With RPBE//r²SCAN+rVV10, we obtain for the etch step (*N)2(*NH)Si(OCH3) + HCl(g) → (*N)2(*NH)SiCl + CH3OH(g) (HCl replacing OCH3) on β-Si3N4(0001) with a mixed termination of 6.0 NH2 nm⁻² and 6.0 NH nm⁻² (1.50 nm² cell) (remark: r2SCAN+rVV10 missed its lab check on barriers; a higher saddle may lie on the way; the saddle may be that of another motion) a transition-state energy (relative to the separated reactants) of 1.37 eV and a reverse barrier (from the adsorbed products) of 1.57 eV.
Calculations on the etch step (*Si)2SiCl2 + Cl(g) → (*Si)SiCl3 + *Si• (Cl• breaking the Si-Si back bond; once the site has reacted with 1 Cl2) on Si(111) covered by 1 ML Cl (one per top Si atom) (1.15 nm² cell) with RPBE//r²SCAN+rVV10 (remark: r2SCAN+rVV10 missed its lab check on barriers; an adsorbed atom starts beneath the surface; includes the strain of a crowded layer; semilocal DFT tends to lower or remove radicals' barriers; without the halogen atom's spin-orbit coupling) yield a transition-state energy (relative to the separated reactants) of 0.33 eV.
Calculations on the etch step (*O)SiF3 + HF(g) + NH3(g) → *OH + NH3(g) + SiF4(g) (HF breaking the last Si-O back bond, with NH3 as the proton's relay) on α-cristobalite SiO2(101) surface with 4.9 single silanols/nm² (1.63 nm² cell) with rev-vdW-DF2//r²SCAN+rVV10 (remark: r2SCAN+rVV10 missed its lab check on barriers; a barrierless path may exist; a higher saddle may lie on the way; a lower path may exist; the saddle covers only a later part of the step) yield a transition-state energy (relative to the separated reactants) of -1.03 eV.
With rev-vdW-DF2 on r²SCAN+rVV10 geometries, we obtain for the reaction Si-O + HCl → Si-Cl + H-O of one molecule with one Si-O bond in B/P co-doped amorphous silica (3 B and 2 P per 14 Si, Si28B6P4O75 supercell) (at one 1.61 Å bond picked as typical, with the attacked Si bonded to 4 O, and the leaving O to 2 Si at an angle of 147° to the bond) (remark: barely checked against measurements; the glass is a bond-switching model; probably about 0.2 eV too low, to judge by coupled cluster on molecules; the highest of 2 saddles) a transition-state energy (relative to the free gas and the empty glass) of 1.54 eV and an activation barrier (from the molecule's lowest state beside the bond) of 1.83 eV.
With r²SCAN on r²SCAN+rVV10 geometries, we obtain for the reaction Si-H + CH3OH → Si-OCH3 + H2 of one molecule with one Si-H bond in amorphous SiC:H dielectric whose H atomic fraction is 42% (represented by Si40C44H60) (at one 1.49 Å bond picked for a low transition state, with the attacked Si bonded to 1 H and 3 C, and the leaving H to 1 Si) (remark: barely checked against measurements; the glass is a bond-switching model; probably about 0.2 eV too low, to judge by coupled cluster on molecules) a transition-state energy (relative to the free gas and the empty glass) of 1.48 eV and an activation barrier (from the molecule's lowest state beside the bond) of 1.53 eV.
With PBE0-D3(BJ) on r²SCAN+rVV10 geometries, we obtain for the reaction Si-O + H2S → Si-SH + H-O of one molecule with one Si-O bond in organosilicate glass (SiCOH) with CH2 as a quarter of its bridges (modelled as Si32C16O48H32) (at one 1.63 Å bond picked for a low transition state, with the attacked Si bonded to 3 O and 1 C, and the leaving O to 2 Si at an angle of 138° to the bond) (remark: barely checked against measurements; the glass is a bond-switching model; probably about 0.2 eV too low, to judge by coupled cluster on molecules) a transition-state energy (relative to the free gas and the empty glass) of 1.38 eV and an activation barrier (from the molecule's lowest state beside the bond) of 1.89 eV.
Calculations on the reaction Ga-O + H2 → Ga-H + H-O of one molecule with one Ga-O bond in amorphous Ga2O3 (lowest found in a search over such bonds) with r²SCAN+rVV10 (remark: barely checked against measurements; a learned potential made the glass; probably about 0.2 eV too low, to judge by coupled cluster on molecules; the search is unsure in glasses with a metal; reducing the cations instead may be far more favourable; includes a lasting rearrangement of the glass) yield a transition-state energy (relative to the free gas and the empty glass) of 0.39 eV.
With r²SCAN on r²SCAN+rVV10 geometries, we obtain for the reaction Si-CH3 + HBr → Si-Br + CH4 of one molecule with one Si-CH3 bond in organosilicate glass (SiCOH) with one methyl group to three Si (modelled as Si30C10O55H30) (at one 1.83 Å bond picked as typical, with the attacked Si bonded to 3 O and 1 C, and the leaving C to 3 H and 1 Si at angles of 110°, 111° and 111° to the bond) (remark: barely checked against measurements; the glass is a bond-switching model; probably about 0.2 eV too low, to judge by coupled cluster on molecules) a transition-state energy (relative to the free gas and the empty glass) of 2.03 eV and an activation barrier (from the molecule's lowest state beside the bond) of 1.88 eV.
Calculations on the reaction Si-H + HCl → Si-Cl + H2 of one molecule with one Si-H bond in H12Si108 model of a-Si:H with 10% H (at one 1.5 Å bond picked for a low product, with the attacked Si bonded to 1 H and 3 Si, and the leaving H to 1 Si) with r²SCAN on r²SCAN+rVV10 geometries (remark: barely checked against measurements; a learned potential made the glass; some cells of the glass have a lower form; probably about 0.2 eV too low, to judge by coupled cluster on molecules) yield a transition-state energy (relative to the free gas and the empty glass) of 1.33 eV.
Calculations on the reaction In-O + NH3 → In-NH2 + H-O of one molecule with one In-O bond in glassy InGaZnO4 (at one 2.09 Å bond picked for a low transition state, with the attacked In bonded to 5 O, and the leaving O to 1 Zn and 2 In at angles of 93° and 132° to the bond) with r²SCAN+rVV10 (remark: barely checked against measurements; a learned potential made the glass; other bonds change too; probably about 0.2 eV too low, to judge by coupled cluster on molecules; the search is unsure in glasses with a metal; includes a lasting rearrangement of the glass; a higher saddle may lie on the way) yield a transition-state energy (relative to the free gas and the empty glass) of 0.71 eV.
With r²SCAN+rVV10, we obtain for the reaction Sn-O + HF → Sn-F + H-O of one molecule with one Sn-O bond in glassy ZnSnO3 (at one 2.05 Å bond picked for a low transition state, with the attacked Sn bonded to 6 O, and the leaving O to 3 Sn at angles of 109° and 144° to the bond) (remark: barely checked against measurements; a learned potential made the glass; probably about 0.2 eV too low, to judge by coupled cluster on molecules; the search is unsure in glasses with a metal; the attacked bond doesn't fully break; the energy may include a settling of the glass) a transition-state energy (relative to the free gas and the empty glass) of -0.12 eV.
Calculations on the reaction Si-O + H2S → Si-SH + H-O of one molecule with one Si-O bond in porous OSG (SiCOH) network of composition Si27C18O45H54 with three Si atoms for every two methyl groups (at one 1.63 Å bond picked for a low transition state, with the attacked Si bonded to 3 O and 1 C, and the leaving O to 2 Si at an angle of 144° to the bond) with rev-vdW-DF2 on r²SCAN+rVV10 geometries (remark: barely checked against measurements; the glass is a bond-switching model; probably about 0.2 eV too low, to judge by coupled cluster on molecules) yield a transition-state energy (relative to the free gas and the empty glass) of 1.37 eV and an activation barrier (from the molecule's lowest state beside the bond) of 1.59 eV.
Calculations on the reaction Si-H + HCl → Si-Cl + H2 of one molecule with one Si-H bond in amorphous hydrogenated silicon-rich nitride (SiN:H) with 13 atomic percent hydrogen (simulation cell Si52N56H16) (at one 1.48 Å bond picked for a low transition state, with the attacked Si bonded to 1 H and 3 N, and the leaving H to 1 Si) with r²SCAN+rVV10 (remark: barely checked against measurements; the glass is a bond-switching model; probably about 0.2 eV too low, to judge by coupled cluster on molecules) yield a transition-state energy (relative to the free gas and the empty glass) of 0.75 eV and an activation barrier (from the molecule's lowest state beside the bond) of 1.13 eV.